First-principles data

According to PBEsol+SOC, Cu2MoBr6 in R-3 has a net spin moment of 0.22 μB per atom. At the GGA-PBEsol level, Cr2Pt4NiPd in I4/mmm shows a net spin moment of 0.60 μB per atom. At the r2SCAN+SOC level, InEr₃O in Pm3̄m shows a net spin moment of 1.54 μB per atom. According to HSE, Al₂FeY in Cmcm has a net spin moment of 0.58 μB per atom.